| compound | case | theory | remark | result |
|---|---|---|---|---|
| gaseous HCHO⁺ | doublet, cation of: formaldehyde | ωB97X-D3(BJ) | - | zero-point energy 0.660 eV |
| gaseous InMe3(OMe2) | name: (dimethyl ether)trimethylindium | ωB97X-D3(BJ) | - | zero-point energy 5.124 eV |
| gaseous Ir(thd)(CO) | name: carbonyl(2,2,6,6-tetramethyl-3,5-heptanedionato)iridium | ωB97X-D3(BJ) | - | zero-point energy 8.004 eV |
| gaseous MoClBr3 | name: tribromochloromolybdenum | ωB97X-D3(BJ) | - | zero-point energy 0.110 eV; lowest harmonic wavenumber 63 cm-1; highest harmonic wavenumber 445 cm-1 |
| gaseous Sb(CF3)3 | name: tris(trifluoromethyl)antimony | ωB97X-D3(BJ) | - | zero-point energy 1.138 eV |
| gaseous AlEt3⁺ | doublet, cation of: triethylaluminium | ωB97X-D3(BJ) | - | zero-point energy 5.258 eV |
| gaseous FeI2(CO)2 | name: dicarbonyldiiodoiron | ωB97X-D3(BJ) | a ground state's spin is unsure | zero-point energy 0.431 eV; lowest harmonic wavenumber 36 cm-1; highest harmonic wavenumber 2274 cm-1 |
| gaseous SiHBr⁻ | doublet, anion of: bromosilylene | ωB97X-D3(BJ) | - | zero-point energy 0.183 eV |